Crystal; Case; Method; Longest intra-adsorbate Ru-O bond length [Å]; Longest intra-adsorbate C-O bond length [Å]
Ru(acac)2* on Al/Ru-terminated RuAl(110); acac: acetylacetonate; rev-vdW-DF2; 2.11; 1.41